clean diamond (001) 2x1, neutral Si atom on C's site, 1.01 nm² surface cell by rev-vdW-DF2//r2SCAN+rVV10 (remark: r2SCAN+rVV10 missed its lab check; a structure isn't fully relaxed; its electronic state is in doubt) -> segregation energy from the ninth to the fourth atomic layer (under a dimer row), negative if favourable 1.44 eV
adsorbate-free Si(001)-(2×1) strained biaxially by +3.0% in the surface plane, neutral Bi atom on Si's site, 2.51 nm² surface cell by RPBE//r2SCAN+rVV10 (remark: r2SCAN+rVV10 missed its lab check; a bare dimer is flat rather than buckled in some state; includes a rearrangement of the surface; its electronic state is in doubt; on this stretched face a flat dimer may be lower; the reference has a trapped carrier, so it depends on that one's depth) -> segregation energy from the ninth to the fourth atomic layer (under a dimer row), negative if favourable -0.57 eV